Computed values

DFT (PBEsol) run on Sc4TiN5 (scandium titanium nitride) (Immm) finished: volume = 11 Å³ per atom
OFR2 run on Zr3C2 (zirconium carbide) (R-3m) finished: volume = 16 Å³ per atom
DFT (r2SCAN) run on SnZnCu2Se2S2 (C2) finished: volume = 21 Å³ per atom
rev-vdW-DF2 run on MoSi15F64 (P-43m) finished: volume = 16 Å³ per atom